According to r²SCAN, BaSnTi2O6 [Amm2] has a mass density of 5.765 g cm⁻³, a mean nearest-neighbor separation of 1.989 Å, a cell parameter a of 7.817 Å, a b lattice parameter of 5.671 Å, a c of 5.819 Å and an average distance from the Sn site to its 12 nearest neighbors of 2.840 Å.